DFT results

c-Si, (V_{Si}–Sn_{Si}) defect complex, total magnetization (μB): 2 for q = 0, 1 for q = -1 by HSE06 (remark: it has rearranged away from the named sites; the spin is unsure; from an extrapolated curve; such barriers missed their lab check, and real ones can be far lower) -> classical capture barrier from the configuration-coordinate curves (electron capture at charge 0) 0.79 eV
beta-Si3N4 (P63/m), interstitial C, net spin 1 μB at charge -3 and 0 μB at charge -4, in a metastable form at charge -3 by HSE06 (remark: one charge is never the lowest (negative U); the same atoms are lower as another defect; an unsure charge correction; from an extrapolated curve; such barriers missed their lab check, and real ones can be far lower) -> classical capture barrier from the configuration-coordinate curves (hole capture at charge -4) 2.34 eV
monoclinic HfO2, point defect Rh_{i}, total magnetization (μB): 1 for q = +2, 0 for q = +1 by DD-r²SCAN (remark: such barriers missed their lab check, and real ones can be far lower) -> classical capture barrier from the configuration-coordinate curves (electron capture at charge +2) 1.87 eV, Marcus capture barrier (electron capture at charge +2) 2.12 eV
GaInO4Zn (P2/m), (V_{O}–Sn_{In}) defect complex, cation-ordered, In site with 6 O neighbours (mean 2.19 Å) and O site with 3 In + 1 Zn neighbours (mean 2.12 Å), moment 1 μB in charge state +2 and 0 μB in charge state +1 by r2SCAN (remark: one charge is never the lowest (negative U); the pair isn't bound at some charges; such barriers missed their lab check, and real ones can be far lower) -> classical capture barrier from the configuration-coordinate curves (electron capture at charge +2) 0.00 eV, Marcus capture barrier (electron capture at charge +2) 0.00 eV, Marcus capture barrier (hole capture at charge +1) 0.01 eV
4H-SiC (P63mc), As on Si's site next to a vacancy of C, on the hexagonal site of Si and the quasi-cubic site of C, net spin 1 μB at charge 0 and 0 μB at charge -1 by DD-r²SCAN (remark: such barriers missed their lab check, and real ones can be far lower) -> classical capture barrier from the configuration-coordinate curves (electron capture at charge 0) 0.18 eV, Marcus capture barrier (electron capture at charge 0) 0.05 eV, Marcus capture barrier (hole capture at charge -1) 1.81 eV
beta-Ga2O3 (C2/m), point defect N_{i}, total magnetization (μB): 1 for q = +4, 0 for q = +3 by HSE06 (remark: the same atoms are lower as another defect; such barriers missed their lab check, and real ones can be far lower) -> classical capture barrier from the configuration-coordinate curves (electron capture at charge +4) 0.51 eV
wurtzite GaN (P6_3mc), point defect V_{Ga}, total magnetization (μB): 1 for q = -2, 0 for q = -3 by HISS (remark: such barriers missed their lab check, and real ones can be far lower) -> classical capture barrier from the configuration-coordinate curves (electron capture at charge -2) 0.15 eV, Marcus capture barrier (electron capture at charge -2) 0.17 eV, Marcus capture barrier (hole capture at charge -3) 1.29 eV
α-quartz O2Si (P3_221), point defect Be_{Si}, total magnetization (μB): 1 for q = +1, 0 for q = 0 by HISS (remark: the same atoms are lower as another defect; the spin is unsure; the carrier changes its orbital on the way; from an extrapolated curve; such barriers missed their lab check, and real ones can be far lower) -> classical capture barrier from the configuration-coordinate curves (hole capture at charge 0) 0.02 eV
diamond-cubic Ge, point defect V_{Ge}, total magnetization (μB): 2 for q = -2, 1 for q = -3 by r2SCAN (remark: the spin is unsure; one charge would lose its carrier to a band; the carrier changes its orbital on the way; depends on the cell's size; such barriers missed their lab check, and real ones can be far lower) -> classical capture barrier from the configuration-coordinate curves (electron capture at charge -2) 0.03 eV, Marcus capture barrier (electron capture at charge -2) 0.03 eV, Marcus capture barrier (hole capture at charge -3) 1.38 eV